DFT results

regular Si-O bond near the interface of SiO2 on relaxed Si0.25Ge0.75(001), 0.4 Å into the Si0.25Ge0.75 from interface 1, total charge 0, reaction: Si-O + H2 → Si-H + H-O | HISS + transition-state theory with a kT/h prefactor (remark: one path at one site in one model; not checked against measurements) | log10(k_forward [s⁻¹]), ZPE included, at 125 °C -16.8 | log10(k_forward [s⁻¹]), ZPE included, at 400 °C -4.4
a Ge dangling bond (backed by three Ge) near the interface of GeO2 on Ge(001), 0.9 Å into the Ge from interface 1, total charge +1, reaction: Ge-H → bare Ge + H in a nearby bond | HISS + transition-state theory with a kT/h prefactor (remark: one path at one site in one model; a carrier stays in the bands, so the reacting atoms have another charge; not checked against measurements) | log10(k_forward [s⁻¹]), ZPE included, at 125 °C -15.6 | log10(k_forward [s⁻¹]), ZPE included, at 400 °C -3.7 | log10 k_−1 (k_−1 in s⁻¹, reverse step, ZPE-corrected) at 125 °C 3.5 | log10 k_−1 (k_−1 in s⁻¹, reverse step, ZPE-corrected) at 400 °C 7.5
a regular Si-N bond near the interface of nitrided SiO2 on the polar faces of 4H-SiC, 1.2 Å into the 4H-SiC from interface 2, the C face, (000-1), of 4H-SiC against nitrided SiO2, total charge 0, reaction: Si-N + H2 → Si-H + H-N | RPBE + transition-state theory with a kT/h prefactor (remark: one path at one site in one model; not checked against measurements) | log10(k_forward [s⁻¹]), ZPE included, at 125 °C -9.9 | log10(k_forward [s⁻¹]), ZPE included, at 400 °C -0.3 | log10 k_−1 (k_−1 in s⁻¹, reverse step, ZPE-corrected) at 125 °C 7.4 | log10 k_−1 (k_−1 in s⁻¹, reverse step, ZPE-corrected) at 400 °C 9.9
O vacancy near the interface of amorphous HfO2 on monolayer WSe2, 6.3 Å into the amorphous HfO2 from interface 1, total charge 0, reaction: among the atoms of the O vacancy + H2, a step that breaks Hf-O, Hf-O, Hf-O and Hf-H and forms Hf-H and Hf-O | HSE06+D3(BJ) + transition-state theory with a kT/h prefactor (remark: one path at one site in one model; a more direct path may be much lower; the start differs between HSE06 and r2SCAN; not checked against measurements) | log10(k_forward [s⁻¹]), ZPE included, at 125 °C 10.3 | log10(k_forward [s⁻¹]), ZPE included, at 400 °C 11.6
host Si-O bond close to the interface of an amorphous Al2O3 film on amorphous SiO2, 0.4 Å into the amorphous Al2O3 from interface 1, total charge 0, reaction: Si-O + H2 → Si-H + H-O | HISS + transition-state theory with a kT/h prefactor (remark: one path at one site in one model; more than one step, with one saddle converged; not checked against measurements) | log10(k_forward [s⁻¹]), ZPE included, at 125 °C -28.0 | log10(k_forward [s⁻¹]), ZPE included, at 400 °C -11.0 | log10 k_−1 (k_−1 in s⁻¹, reverse step, ZPE-corrected) at 125 °C -15.8 | log10 k_−1 (k_−1 in s⁻¹, reverse step, ZPE-corrected) at 400 °C -3.8
threefold-coordinated Ga atom with one dangling bond and three N neighbours, near the interface between SiO2 and the polar faces of GaN, 0.7 Å into the GaN from interface 1, the Ga face, (0001), of GaN against SiO2, total charge 0, reaction: among the atoms of Ga-H + H2O, a step that breaks Ga-H and O-H and forms Ga-O, Ga-H and H-H | HISS + transition-state theory with a kT/h prefactor (remark: one path at one site in one model; a more direct path may be much lower; not checked against measurements) | log10(k_forward [s⁻¹]), ZPE included, at 125 °C -0.1 | log10(k_forward [s⁻¹]), ZPE included, at 400 °C 5.4
regular Ge-O bond near the interface of HfO2 on Ge(001), 0.0 Å into the Ge from interface 1, the upper (001) face of Ge against HfO2, total charge 0, reaction: Ge-O + H2 → Ge-H + H-O | r²SCAN + transition-state theory with a kT/h prefactor (remark: one path at one site in one model; the bonds that change differ from those named; an end point may not be fully relaxed; not checked against measurements) | log10(k_forward [s⁻¹]), ZPE included, at 125 °C -8.8 | log10(k_forward [s⁻¹]), ZPE included, at 400 °C 0.3 | log10 k_−1 (k_−1 in s⁻¹, reverse step, ZPE-corrected) at 125 °C -5.3 | log10 k_−1 (k_−1 in s⁻¹, reverse step, ZPE-corrected) at 400 °C 2.4
near-interface Si dangling-bond defect backed by one Si and two O in SiO2 on Si(001) (model 2), 0.9 Å into the amorphous SiO2 from interface 1, total charge 0, reaction: Si-H + H2S → Si-SH + H2 | HSE06 + transition-state theory with a kT/h prefactor (remark: one path at one site in one model; not checked against measurements) | log10(k_forward [s⁻¹]), ZPE included, at 125 °C -7.7 | log10(k_forward [s⁻¹]), ZPE included, at 400 °C 1.0 | log10 k_−1 (k_−1 in s⁻¹, reverse step, ZPE-corrected) at 125 °C -3.1 | log10 k_−1 (k_−1 in s⁻¹, reverse step, ZPE-corrected) at 400 °C 3.7
ordinary Ga–O bond near the interface between the Al2O3 film and the In0.5Ga0.5As(110) surface, 0.0 Å into the amorphous Al2O3 from interface 1, the upper (110) face of In0.5Ga0.5As against Al2O3, total charge 0, reaction: Ga-O + H2 → Ga-H + H-O | HSE06 + transition-state theory with a kT/h prefactor (remark: one path at one site in one model; not checked against measurements) | log10(k_forward [s⁻¹]), ZPE included, at 125 °C 5.3 | log10(k_forward [s⁻¹]), ZPE included, at 400 °C 8.7 | log10 k_−1 (k_−1 in s⁻¹, reverse step, ZPE-corrected) at 125 °C 10.0 | log10 k_−1 (k_−1 in s⁻¹, reverse step, ZPE-corrected) at 400 °C 11.4
host nitrogen atom close to the Si4O5N2/Si(001) interface, 0.1 Å into the amorphous Si4O5N2 from interface 2, total charge +1, reaction: H in a bond of the channel → H on the interface's N | r²SCAN + transition-state theory with a kT/h prefactor (remark: one path at one site in one model; the reactants have a lower arrangement; not checked against measurements) | log10(k_forward [s⁻¹]), ZPE included, at 125 °C -3.0 | log10(k_forward [s⁻¹]), ZPE included, at 400 °C 3.7
O-vacancy defect near the interface of an amorphous HfO2 film on amorphous SiO2 (model #2), 5.4 Å into the amorphous HfO2 from interface 1, total charge 0, reaction: among the atoms of the O vacancy + H2, a step that breaks Hf-H, Hf-H, Hf-H and Hf-O and forms Hf-H, Hf-H, Hf-O, Hf-H and Hf-O | HSE06 + transition-state theory with a kT/h prefactor (remark: one path at one site in one model; a more direct path may be much lower; not checked against measurements) | log10(k_forward [s⁻¹]), ZPE included, at 125 °C -1.7 | log10(k_forward [s⁻¹]), ZPE included, at 400 °C 4.5 | log10 k_−1 (k_−1 in s⁻¹, reverse step, ZPE-corrected) at 125 °C -1.2 | log10 k_−1 (k_−1 in s⁻¹, reverse step, ZPE-corrected) at 400 °C 4.8
V_O near the SiO2/Si0.75Ge0.25(001) interface, Si0.75Ge0.25 strained to Si, 2.0 Å into the amorphous SiO2 from interface 1, total charge 0, reaction: Si-Si + HF → Si-F + H-Si | HISS + transition-state theory with a kT/h prefactor (remark: one path at one site in one model; may include a change elsewhere in the stack; not checked against measurements) | log10(k_forward [s⁻¹]), ZPE included, at 125 °C -0.1 | log10(k_forward [s⁻¹]), ZPE included, at 400 °C 5.4 | log10 k_−1 (k_−1 in s⁻¹, reverse step, ZPE-corrected) at 125 °C -23.2 | log10 k_−1 (k_−1 in s⁻¹, reverse step, ZPE-corrected) at 400 °C -8.2
As• site back-bonded to two Ga and one As, near the interface of Al2O3 grown on As-terminated GaAs(001), 1.2 Å into the GaAs from interface 1, the upper As-terminated (001) face of GaAs against Al2O3, total charge 0, reaction: As• + H2O → As-OH + H | r²SCAN + transition-state theory with a kT/h prefactor (remark: one path at one site in one model; the released atom ends up bonded, not free; not checked against measurements) | log10(k_forward [s⁻¹]), ZPE included, at 125 °C 4.5 | log10(k_forward [s⁻¹]), ZPE included, at 400 °C 8.2 | log10 k_−1 (k_−1 in s⁻¹, reverse step, ZPE-corrected) at 125 °C 1.6 | log10 k_−1 (k_−1 in s⁻¹, reverse step, ZPE-corrected) at 400 °C 6.4
regular Si-O bond near the interface of orthorhombic Hf0.5Zr0.5O2(100) on amorphous SiO2, 0.1 Å into the amorphous SiO2 from interface 2, total charge 0, reaction: among the atoms of Si-O + H2, a step that breaks Si-O and H-H and forms Zr-O, Si-H and O-H | RPBE + transition-state theory with a kT/h prefactor (remark: one path at one site in one model; a more direct path may be much lower; not checked against measurements) | log10(k_forward [s⁻¹]), ZPE included, at 125 °C -25.2 | log10(k_forward [s⁻¹]), ZPE included, at 400 °C -9.4 | log10 k_−1 (k_−1 in s⁻¹, reverse step, ZPE-corrected) at 125 °C 3.2 | log10 k_−1 (k_−1 in s⁻¹, reverse step, ZPE-corrected) at 400 °C 7.4
vacant oxygen site near the boundary between amorphous SiO2 and the (-201) face of β-phase Ga2O3, 5.1 Å into the amorphous SiO2 from interface 1, total charge 0, reaction: Si-Si + HF → Si-F + H-Si | r²SCAN+rVV10 + transition-state theory with a kT/h prefactor (remark: one path at one site in one model; an end point may not be fully relaxed; not checked against measurements) | log10(k_forward [s⁻¹]), ZPE included, at 125 °C -2.0 | log10(k_forward [s⁻¹]), ZPE included, at 400 °C 4.3 | log10 k_−1 (k_−1 in s⁻¹, reverse step, ZPE-corrected) at 125 °C -23.0 | log10 k_−1 (k_−1 in s⁻¹, reverse step, ZPE-corrected) at 400 °C -8.1
a Si dangling bond (backed by two Si and one Ge) near the interface of SiO2 on Si0.5Ge0.5(001) strained to Si, 0.8 Å into the Si0.5Ge0.5 from interface 2, total charge 0, reaction: Si-H + H′2 → Si-H′ + HH′ | r²SCAN + transition-state theory with a kT/h prefactor (remark: one path at one site in one model; the same calculation in HSE06 missed its lab check) | log10(k_forward [s⁻¹]), ZPE included, at 125 °C -16.3 | log10(k_forward [s⁻¹]), ZPE included, at 400 °C -4.1 | log10 k_−1 (k_−1 in s⁻¹, reverse step, ZPE-corrected) at 125 °C -11.1 | log10 k_−1 (k_−1 in s⁻¹, reverse step, ZPE-corrected) at 400 °C -1.0
near-interface Ge dangling bond with three Ge back-bonds at SiO2/Ge(001), 1.1 Å into the Ge from interface 2, total charge 0, reaction: Ge• + HF → Ge-F + H | HISS + transition-state theory with a kT/h prefactor (remark: one path at one site in one model; a route with other bond changes is lower; not checked against measurements) | log10(k_forward [s⁻¹]), ZPE included, at 125 °C -14.2 | log10(k_forward [s⁻¹]), ZPE included, at 400 °C -2.9 | log10 k_−1 (k_−1 in s⁻¹, reverse step, ZPE-corrected) at 125 °C 4.7 | log10 k_−1 (k_−1 in s⁻¹, reverse step, ZPE-corrected) at 400 °C 8.3
Ga3≡N• dangling bond near the Al2SiO5/GaN(0001) interface, 1.1 Å into the GaN from interface 2, the N face, (000-1), of GaN against Al2SiO5, total charge 0, reaction: N-H + H′2 → N-H′ + HH′ | RPBE + transition-state theory with a kT/h prefactor (remark: one path at one site in one model; not checked against measurements) | log10(k_forward [s⁻¹]), ZPE included, at 125 °C -4.8 | log10(k_forward [s⁻¹]), ZPE included, at 400 °C 2.7 | log10 k_−1 (k_−1 in s⁻¹, reverse step, ZPE-corrected) at 125 °C -4.8 | log10 k_−1 (k_−1 in s⁻¹, reverse step, ZPE-corrected) at 400 °C 2.7
O(Hf)2 dangling-bond defect near the a-HfO2/ML-MoS2 interface, 1.2 Å into the amorphous HfO2 from interface 1, total charge 0, reaction: O-H → bare O + H on a nearby anion | RPBE + transition-state theory with a kT/h prefactor (remark: one path at one site in one model; not checked against measurements) | log10(k_forward [s⁻¹]), ZPE included, at 125 °C 5.2 | log10(k_forward [s⁻¹]), ZPE included, at 400 °C 8.6
O vacancy near the interface of amorphous SiO2 on rutile SnO2(101), 1.9 Å into the rutile SnO2 from interface 1, total charge 0, reaction: the O vacancy + H2 → 2 H on its cations | RPBE + transition-state theory with a kT/h prefactor (remark: one path at one site in one model; the H2 is bound to the site; not checked against measurements) | log10(k_forward [s⁻¹]), ZPE included, at 125 °C 10.8 | log10(k_forward [s⁻¹]), ZPE included, at 400 °C 11.9 | log10 k_−1 (k_−1 in s⁻¹, reverse step, ZPE-corrected) at 125 °C -2.7 | log10 k_−1 (k_−1 in s⁻¹, reverse step, ZPE-corrected) at 400 °C 3.9
Si dangling bond back-bonded to two Si and one O near the Al2O3/Si(001) interface, 0.6 Å into the Si from interface 2, the lower (001) face of Si against Al2O3, total charge 0, reaction: Si-H + H′2 → Si-H′ + HH′ | HSE06 + transition-state theory with a kT/h prefactor (remark: one path at one site in one model; this method missed its lab check) | log10(k_forward [s⁻¹]), ZPE included, at 125 °C -12.2 | log10(k_forward [s⁻¹]), ZPE included, at 400 °C -1.7 | log10 k_−1 (k_−1 in s⁻¹, reverse step, ZPE-corrected) at 125 °C -12.3 | log10 k_−1 (k_−1 in s⁻¹, reverse step, ZPE-corrected) at 400 °C -1.8
a regular Si-N bond near the interface of Si3N4 on Si(001), 0.5 Å into the Si from interface 1, total charge 0, reaction: among the atoms of Si-N + HF, a step that breaks F-H and forms Si-F and N-H | HISS + transition-state theory with a kT/h prefactor (remark: one path at one site in one model; a more direct path may be much lower; not checked against measurements) | log10(k_forward [s⁻¹]), ZPE included, at 125 °C 5.9 | log10(k_forward [s⁻¹]), ZPE included, at 400 °C 9.0 | log10 k_−1 (k_−1 in s⁻¹, reverse step, ZPE-corrected) at 125 °C 4.6 | log10 k_−1 (k_−1 in s⁻¹, reverse step, ZPE-corrected) at 400 °C 8.2
vacant oxygen site near the boundary between amorphous Al2O3 and the (-201) face of β-phase Ga2O3, 1.0 Å into the amorphous Al2O3 from interface 2, total charge 0, reaction: the O vacancy + H2 → 2 H on its cations | HSE06 + transition-state theory with a kT/h prefactor (remark: one path at one site in one model; not checked against measurements) | log10(k_forward [s⁻¹]), ZPE included, at 125 °C 0.4 | log10(k_forward [s⁻¹]), ZPE included, at 400 °C 5.8 | log10 k_−1 (k_−1 in s⁻¹, reverse step, ZPE-corrected) at 125 °C -22.6 | log10 k_−1 (k_−1 in s⁻¹, reverse step, ZPE-corrected) at 400 °C -7.9
O dangling bond (backed by one Al and one H) near the interface of amorphous Al2O3 on monolayer WSe2, 0.9 Å into the amorphous Al2O3 from interface 2, total charge 0, reaction: O-H → bare O + H on a nearby anion | RPBE + transition-state theory with a kT/h prefactor (remark: one path at one site in one model; not checked against measurements) | log10(k_forward [s⁻¹]), ZPE included, at 125 °C 3.1 | log10(k_forward [s⁻¹]), ZPE included, at 400 °C 7.3
ordinary Hf–O bond near the interface between the HfO2 film and the GaAs(110) surface, 1.8 Å into the amorphous HfO2 from interface 1, the upper (110) face of GaAs against HfO2, total charge 0, reaction: Hf-O + H2 → Hf-H + H-O | RPBE + transition-state theory with a kT/h prefactor (remark: one path at one site in one model; the reactants have a lower arrangement; not checked against measurements) | log10(k_forward [s⁻¹]), ZPE included, at 125 °C 1.3 | log10(k_forward [s⁻¹]), ZPE included, at 400 °C 6.3
near-interface Si dangling bond with three Si back-bonds at HfSiO4/Si(001), 0.5 Å into the Si from interface 2, the lower (001) face of Si against HfSiO4, total charge 0, reaction: Si• + HF → Si-F + H | HISS + transition-state theory with a kT/h prefactor (remark: one path at one site in one model; the released atom ends up bonded, not free; not checked against measurements) | log10(k_forward [s⁻¹]), ZPE included, at 125 °C -5.6 | log10(k_forward [s⁻¹]), ZPE included, at 400 °C 2.2 | log10 k_−1 (k_−1 in s⁻¹, reverse step, ZPE-corrected) at 125 °C -9.1 | log10 k_−1 (k_−1 in s⁻¹, reverse step, ZPE-corrected) at 400 °C 0.1
oxygen vacancy (V_O) in the vicinity of the Al2O3/Al0.25Ga0.75N(0001) interface, 4.7 Å into the amorphous Al2O3 from interface 2, the N face, (000-1), of Al0.25Ga0.75N against Al2O3, total charge +1, reaction: H in the O vacancy → the vacancy + H on a nearby anion | r²SCAN + transition-state theory with a kT/h prefactor (remark: one path at one site in one model; not checked against measurements) | log10(k_forward [s⁻¹]), ZPE included, at 125 °C -27.0 | log10(k_forward [s⁻¹]), ZPE included, at 400 °C -10.5
Si₂Ge≡Si• defect at a HfO2/SiO2 dielectric on Si0.5Ge0.5(001) pseudomorphic to Si, 0.5 Å into the Si0.5Ge0.5 from interface 1, the upper (001) face of Si0.5Ge0.5 against SiO2, total charge +1, reaction: Si-H → bare Si + H in a nearby bond | HISS + transition-state theory with a kT/h prefactor (remark: one path at one site in one model; a carrier stays in the bands, so the reacting atoms have another charge; the same calculation in HSE06 missed its lab check) | log10(k_forward [s⁻¹]), ZPE included, at 125 °C -21.6 | log10(k_forward [s⁻¹]), ZPE included, at 400 °C -7.3
a Si dangling bond (backed by three Si) near the interface of HfO2 on Si(001), 0.7 Å into the Si from interface 2, the lower (001) face of Si against HfO2, total charge -1, reaction: Si-H → H in one of that atom's back bonds | HSE06 + transition-state theory with a kT/h prefactor (remark: one path at one site in one model; a carrier stays in the bands, so the reacting atoms have another charge; this method missed its lab check) | log10(k_forward [s⁻¹]), ZPE included, at 125 °C -5.6 | log10(k_forward [s⁻¹]), ZPE included, at 400 °C 2.2 | log10 k_−1 (k_−1 in s⁻¹, reverse step, ZPE-corrected) at 125 °C 6.0 | log10 k_−1 (k_−1 in s⁻¹, reverse step, ZPE-corrected) at 400 °C 9.1
undercoordinated In with one dangling bond, two bonds to P and one to O near the interface of Al2O3-capped, In-terminated InP(001), 0.4 Å into the InP from interface 2, the lower cation-terminated (001) face of InP against Al2O3, total charge 0, reaction: In-H + H′2 → In-H′ + HH′ | r²SCAN+rVV10 + transition-state theory with a kT/h prefactor (remark: one path at one site in one model; not checked against measurements) | log10(k_forward [s⁻¹]), ZPE included, at 125 °C 5.0 | log10(k_forward [s⁻¹]), ZPE included, at 400 °C 8.5